With PBEsol, we obtain for a (0 0 1)-oriented surface of monoclinic Ni₂Co₃ (space group C2/m, no. 12) (3.9 Å thick) a net magnetization of 1.40 Bohr magnetons per atom.

Calculations on monoclinic NiCo₃Si₂ (space group Pm, no. 6) with LDA yield a net magnetization of 0.19 Bohr magnetons per atom.

With PBE, we obtain for FeB-type MnB (space group Pnma, no. 62) a net magnetization of 0.89 Bohr magnetons per atom. In the lab, it shows a saturation moment per atom of 0.96 μB (0 K).

With PBEsol, we obtain for B20 MnSi (space group P213) a net magnetization of 0.48 Bohr magnetons per atom. When it is measured, the saturation moment per atom is 0.2 μB (below Curie temperature).

Calculations on the (111) surface of L12 Fe3Ni (space group Pm-3m) (4.0 Å film) with LDA yield a net magnetization of 2.17 Bohr magnetons per atom.

With HSE06, we obtain for cubic ordered K₀.₅Rb₀.₅MnF₃ (space group Fm3̄m, no. 225) (remark: not the ground state) a net magnetization of 1.00 Bohr magnetons per atom.

Calculations on a (1 0 0)-oriented surface of orthorhombic Co₂C (space group Pnnm, no. 58) (10.8 Å thick) with PBEsol yield a net magnetization of 0.23 Bohr magnetons per atom.

With PBE, we obtain for a (10-10) film of ZnO (about 11 Å thick, with Cu for the outermost Zn) a net magnetization of 0.09 Bohr magnetons per atom.